OH-terminated amorphous SiO2 (4.1 OH nm⁻²), reaction O-H* + RuCpEt(CO)2 → O-RuEt(CO)2* + CpH (RuCpEt(CO)2 = dicarbonyl(cyclopentadienyl)(ethyl)ruthenium) at a full inhibitor layer of (dimethylamino)trimethylsilane (bound by SiMe3(NMe2) + H* → SiC3H9* + C2H7N; 2.8 per nm²), less one molecule per cell,, 1.45 nm² cell | r²SCAN+rVV10 (remark: one patch of a glass that a learned potential made; the slab has a lower form) | q_Bader of the reacting O atom at the transition state -1.44 e | q_Bader of the reacting H atom at the transition state 0.41 e | q_Bader of the reacting Ru atom at the transition state 0.95 e | q_Bader of the reacting C atom at the transition state -0.18 e
OH-terminated amorphous Al2O3 (7.2 OH nm⁻²), reaction O-H* + HfCl4 → O-HfCl3* + HCl at a full inhibitor layer of (dimethylamino)trimethylsilane (bound by SiMe3(NMe2) + H* → SiC3H9* + C2H7N; 2.7 per nm²), 1.11 nm² cell | r²SCAN+rVV10 (remark: one patch of a glass that a learned potential made; the slab has a lower form) | q_Bader of the reacting O atom at the transition state -1.55 e | q_Bader of the reacting H atom at the transition state 0.42 e | q_Bader of the reacting Hf atom at the transition state 2.55 e | q_Bader of the reacting Cl atom at the transition state -0.46 e
OH-terminated amorphous HfO2 (6.7 OH nm⁻²), reaction O-[C3H9Si]* + Hf(NEtMe)4 → O-Hf(NEtMe)3* + [C3H9Si]NEtMe (Hf(NEtMe)4 = tetrakis(ethylmethylamido)hafnium) at a full inhibitor layer of (dimethylamino)trimethylsilane (bound by SiMe3(NMe2) + H* → SiC3H9* + C2H7N; 2.5 per nm²), 1.19 nm² cell | r²SCAN+rVV10 (remark: one patch of a glass that a learned potential made) | q_Bader of the reacting O atom at the transition state -1.39 e | q_Bader of the reacting Si atom at the transition state 3.07 e | q_Bader of the reacting Hf atom at the transition state 2.46 e | q_Bader of the reacting N atom at the transition state -1.26 e